Calculated properties

HISS run on Si_Ga near the interface of the Si₃N₄-capped polar faces of Al₀.₂₅Ga₀.₇₅N, IF 1, metal-face (0001) Al₀.₂₅Ga₀.₇₅N against Si₃N₄, depth 5.8 Å in Al₀.₂₅Ga₀.₇₅N, NN: 4 N (remark: one site in one model; shallow levels aren't counted) finished: stable charge across the gap of Al0.25Ga0.75N = 1 e